bixbyite In2O3, magnesium–vacancy defect pair (Mg_{In}–V_{In}), charge 0, spin 1, on the In site with 6 O at a mean 2.18 Å and the In site with 6 O at a mean 2.19 Å, about C1 symmetry, nucleus: Mg with 5 O at 2.00 to 2.16 Å, part of the defect, 2.84 Å from the atom with the most spin | HSE06 (remark: the isotropic part lacks core polarization) | magnesium-25 hyperfine interaction along the principal axis of weakest coupling -0.15 MHz | intermediate-magnitude principal value of the ²⁵Mg hyperfine tensor 0.31 MHz | ²⁵Mg principal hyperfine coupling constant of largest magnitude 0.32 MHz